DFT results

PET-MAD-S 1.6 (machine-learned potential) run on Cs2AuSbBr6 (space group P4/mmm) finished: lowest optical phonon at the zone centre (negative if imaginary) = 20.02 cm⁻¹
PBEsol run on cubic Mg₃ZnO₄ (space group Pm3̄m, #221), -1.2% uniaxial strain along [111] finished: lowest optical phonon at the zone centre (negative if imaginary) = 183.1 cm⁻¹, mean electronic relative permittivity = 3.700, long-wavelength refractive index (mean over directions) = 1.923, birefringence (extraordinary less ordinary index) = -0.008
PBEsol run on spinel CdGa2O4 (space group Fd-3m) finished: lowest optical phonon at the zone centre (negative if imaginary) = 129.6 cm⁻¹, mean electronic relative permittivity = 4.598, long-wavelength refractive index (mean over directions) = 2.144, birefringence (extraordinary less ordinary index) = 0.000
PET-OMat-S (machine-learned potential) run on trigonal W₂Mo (space group P3̄m1, #164) finished: lowest optical phonon at the zone centre (negative if imaginary) = 159.1 cm⁻¹
rigid-ion Morse (force field) run on tetragonal Ba₂SrZr₃O₉ (space group P4/mmm, #123) finished: lowest optical phonon at the zone centre (negative if imaginary) = 69.81 cm⁻¹
PBEsol run on trigonal InBNSb (space group P3m1, #156), +2.4% biaxial strain in the (0001) plane finished: lowest optical phonon at the zone centre (negative if imaginary) = 59.39 cm⁻¹
SevenNet-0 (machine-learned potential) run on WSSe, sheet, -2% biaxial strain in its plane finished: lowest optical phonon at the zone centre (negative if imaginary) = 131.0 cm⁻¹
EAM (force field) run on Fe3Ni2 (space group Fmmm) finished: lowest optical phonon at the zone centre (negative if imaginary) = -26.57 cm⁻¹
r2SCAN+rVV10 run on trigonal tellurium, at 4.5 GPa finished: lowest optical phonon at the zone centre (negative if imaginary) = 87.95 cm⁻¹
PET-OMat-S (machine-learned potential) run on monoclinic Ti₂ZrTaSi₄ (space group Pm, #6) finished: lowest optical phonon at the zone centre (negative if imaginary) = 135.4 cm⁻¹
PBEsol run on rhombohedral gallium sesquioxide (space group R3m, #160) finished: lowest optical phonon at the zone centre (negative if imaginary) = 125.7 cm⁻¹
PBEsol run on 2H-elemental silicon finished: lowest optical phonon at the zone centre (negative if imaginary) = 93.29 cm⁻¹
PBE run on trigonal RbAgCl₂ (space group P3̄m1, #164) finished: lowest optical phonon at the zone centre (negative if imaginary) = 37.10 cm⁻¹
SevenNet-l3i5 (machine-learned potential) run on Sc2O2Te (space group I4/mmm) finished: lowest optical phonon at the zone centre (negative if imaginary) = -45.21 cm⁻¹
MACE-MPA-0 (machine-learned potential) run on tetragonal Hg₂Cd (space group I4/mmm, #139) (remark: doubtful: it relaxed to a cell whose proportions differ from the given one's by over 8%) finished: lowest optical phonon at the zone centre (negative if imaginary) = 25.65 cm⁻¹
EAM (force field) run on rhombohedral PtFeNi₂ (space group R3m, #160) finished: lowest optical phonon at the zone centre (negative if imaginary) = 61.66 cm⁻¹
MACE-MPA-0 (machine-learned potential) run on hexagonal Nb₂W₃C₂N₃ (space group P6̄m2, #187) finished: lowest optical phonon at the zone centre (negative if imaginary) = 53.51 cm⁻¹
GFN1-xTB (tight binding) run on hexagonal B₄N₃As (space group P6̄m2, #187), on the lattice of B4N3P (remark: doubtful: it relaxed to a cell whose proportions differ from the given one's by over 8%) finished: lowest optical phonon at the zone centre (negative if imaginary) = -914.0 cm⁻¹
CHGNet 0.3.0 (machine-learned potential) run on rhombohedral Al₂AsSb (space group R3m, #160), +1% biaxial strain in the (11-20) plane finished: lowest optical phonon at the zone centre (negative if imaginary) = 43.58 cm⁻¹
SevenNet-l3i5 (machine-learned potential) run on cubic Fe₃Ga (space group Pm3̄m, #221), on the lattice of Fe3Si finished: lowest optical phonon at the zone centre (negative if imaginary) = 172.2 cm⁻¹
rev-vdW-DF2 run on cubic tetraiodogermane (space group P4̄3m, #215), on the lattice of SnI4 finished: lowest optical phonon at the zone centre (negative if imaginary) = 40.76 cm⁻¹
PBEsol run on cubic Pt₇Ag (space group Fm3̄m, #225) finished: lowest optical phonon at the zone centre (negative if imaginary) = 90.36 cm⁻¹
PET-MAD-S 1.6 (machine-learned potential) run on rhombohedral Si₂GeSn (space group R3m, #160), +1.6% uniaxial strain along [1-100] finished: lowest optical phonon at the zone centre (negative if imaginary) = 63.55 cm⁻¹
PET-OMat-S (machine-learned potential) run on rhombohedral SnGe₇Si₂ (space group R3m, #160) finished: lowest optical phonon at the zone centre (negative if imaginary) = 37.21 cm⁻¹